{"compound": "monoclinic ordered Al0.5Ga1.5Te5", "space_group": "No. 8", "method": "LDA", "remark": "doubtful: it includes the strain energy of another functional's geometry", "energy of mixing from Ga2Te5 and Al2Te5 in the Cmc21 structure [meV/atom]": 1.016}